First-principles data

Mg$_2$InVO$_6$ (R3), neutral vanadium-on-In antisite defect, 40-atom cell by HSE06 -> theoretical maximum bandgap in the neighbourhood of the Fermi energy 1.871 eV, theoretical occupied-unoccupied gap 0.000 eV, net magnetic moment of the simulation cell (spin only) 2 μ_B, maximum local spin moment 0.670 μ_B
CaF2 (Fm-3m) by LDA -> theoretical maximum bandgap in the neighbourhood of the Fermi energy 6.884 eV, theoretical occupied-unoccupied gap 6.884 eV; vs lab value: band gap 11.6 eV
Cd$_2$P$_2$O$_7$ (P$\bar{1}$), neutral V$_{O}$ defect (site 5 of 7), 44-atom cell by HSE06 -> theoretical maximum bandgap in the neighbourhood of the Fermi energy 3.812 eV, theoretical occupied-unoccupied gap 3.812 eV
SnHfSi2O7 (C2) by GW (G₀W₀@PBEsol) -> theoretical maximum bandgap in the neighbourhood of the Fermi energy 4.598 eV, theoretical occupied-unoccupied gap 4.598 eV